First-principles data

We ran r2SCAN on monoclinic K2CuF4 [C2/m, no. 12] (remark: doubtful: it includes the strain energy of another functional's geometry) and found that its formation enthalpy is -2.48 eV per atom.
We ran PBEsol on orthorhombic VMo3Ge4Si4 [Imm2, no. 44] (biaxially strained by +1.2% in the (001) plane) and found that its D(E) averaged from about 0.4 eV below to about 0.4 eV above E_F is 0.306 states/eV per atom.
We ran MACE-MPA-0 (machine-learned potential) on 4H-Ge (biaxially strained by +2.25% in the (10-10) plane) and found that its lowest optical-branch frequency at the BZ center (negative for an imaginary mode) is 55.75 1/cm.
When hexagonal BaAu2 [P6/mmm, no. 191] is calculated with r2SCAN, the ⟨v_F⟩ is 7.435 10⁵ m/s.
When monoclinic CdMnSe2 [Cm, no. 8] is calculated with PBEsol0, the computed E_g is 2.88 eV.
When rhombohedral KYS2 [R-3m, no. 166] (in the KBiS2 lattice) is calculated with PBE, the average nearest-neighbor distance ⟨d_NN⟩ is 2.933 Å and the mean Y-site bond distance (CN = 6) is 2.810 Å.
When orthorhombic ScGeSbTe4 [F222, no. 22] (atomic ordering with I-4m2 symmetry) is calculated with SCAN (remark: doubtful: it includes the strain energy of another functional's geometry), the energy relative to the F222 ordering is 36.51 meV atom⁻¹.
We ran LAK on triclinic Sn4Si4Te9S3 [P1, no. 1] (remark: doubtful: it includes the strain energy of another functional's geometry) and found that its formation enthalpy is -0.20 eV per atom.
We ran PBE on tetragonal Li3Cr2Zn3 [P4mm, no. 99] (biaxially strained by +1.5% in the (001) plane) and found that its lattice parameter a is 4.058 Å, its c lattice constant is 7.733 Å, its ρ is 4.186 g/cc, its average nearest-neighbor distance ⟨d_NN⟩ is 2.725 Å, its distance from zinc to the closest atom in its first coordination shell is 2.684 Å and its longest Zn bond length in the first coordination shell is 2.870 Å.
We ran PBEsol on omeiite (OsAs2) (biaxially strained by +0.5% in the (010) plane) and found that its lowest optical-branch frequency at the BZ center (negative for an imaginary mode) is 129.1 1/cm.
We ran PET-OMAD-S (machine-learned potential) on rhombohedral Mg4InSb [R-3m, no. 166] and found that its cell volume per atom is 25.8 A^3/atom.
When BaGaGeH [P3m1] is calculated with MACE-MPA-0 (machine-learned potential), the cell volume per atom is 21.6 A^3/atom.
We ran PBEsol on tetragonal TaSbO5 [I4mm, no. 107] and found that its average electron effective mass is 0.92 mₑ.
We ran PET-MAD-S 1.6 (machine-learned potential) on monoclinic Pb3Ge7 [Cm, no. 8] (remark: without LO-TO splitting) and found that its ω_max(Γ) is 260 1/cm.
When tetragonal MnPt5Ni6 [P4/mmm, no. 123] is calculated with r2SCAN, the D(E) averaged from about 0.4 eV below to about 0.4 eV above E_F is 0.941 states/eV per atom, the spin polarization near E_F is -54.11 % and the largest atomic spin magnetic moment is 3.759 Bohr magnetons.
We ran rSCAN on tetragonal FeCoNiPt [P4/mmm, no. 123] and found that its D(E) averaged from about 0.2 eV below to about 0.2 eV above E_F is 0.498 states/eV per atom, its spin polarization near E_F is -38.90 % and its largest atomic spin magnetic moment is 3.127 Bohr magnetons.
When trigonal LiCoGaF6 [P321, no. 150] is calculated with r2SCAN, the magnetization M is 0.33 μ_B/atom.
We ran PET-MAD-S 1.6 (machine-learned potential) on monoclinic Al3GaO6 [Cm, no. 8] and found that its lowest optical-branch frequency at the BZ center (negative for an imaginary mode) is 159.9 1/cm.
We ran PBE on orthorhombic TiWNb5Ru7 [Amm2, no. 38] and found that its cell volume per atom is 15.7 A^3/atom.
We ran HSE06 on orthorhombic Ga3AlAs4 [Amm2, no. 38] (under +4.5% shear between [100] and [010]) and found that its computed E_g is 1.22 eV. As measured, Ga0.75Al0.25As (alloy, F-43m) has a band gap of 1.81 eV (film, 300 K, direct, reflectivity).
When 3C-SiC (+2.4% axial strain in the [001] direction) is calculated with LDA, the average electron effective mass is 0.30 mₑ. Experimentally, unstrained SiC (3C, F-43m) has an electron mass of 0.32 m_e (conductivity).
When tetragonal Li2PbWO6 [P4/m, no. 83] is calculated with PET-MAD-S 1.6 (machine-learned potential), the bulk modulus is 135 GPa.
We ran PBE on a 2D sheet of GaS (uniaxially strained in-plane by +3%, normal to a shortest lattice vector) and found that its average nearest-neighbor distance ⟨d_NN⟩ is 2.376 Å, its geometric thickness (center to center of the outermost atoms) is 4.629 Å, its distance from sulfur to the closest atom in its first coordination shell is 2.376 Å, its longest S bond length in the first coordination shell is 2.399 Å and its lateral strain ε_lat (in-plane) is -0.635 %.
We ran SevenNet-0 (machine-learned potential) on orthorhombic Sc4AlN5 [Immm, no. 71] (remark: without LO-TO splitting) and found that its ω_max(Γ) is 691 1/cm.